1. Sn$_{4}$Zn$_{3}$CaSr$_{2}$ (C222): DFT-r2SCAN density of states within about 0.4 eV of the Fermi level 0.241 states/eV per atom